DFT results

Compound, Symmetry, Theory, Density [g/cm³]
U2N2Se, P-3m1, r2SCAN, 10.8
Y2TiNi4Ge3, P-4m2, r2SCAN, 7.05